DFT results

Within LAK, PdAl2 in Fm-3m (r2SCAN structure) is found to have a mean Fermi velocity of 11.8 ×10⁵ m/s.
Ca2Rh5B4 in Fmmm (r2SCAN structure, axes a < b < c) was studied in HSE, where its mean Fermi velocity equals 5.35 ×10⁵ m/s.
Within LAK, Ga2 La3 Ni4 in C2/m (r2SCAN structure, axes b < c < a) is found to have a mean Fermi velocity of 2.99 ×10⁵ m/s.
Zr2InN in P63/mmc (r2SCAN structure) was studied in HSE, where its mean Fermi velocity equals 6.02 ×10⁵ m/s.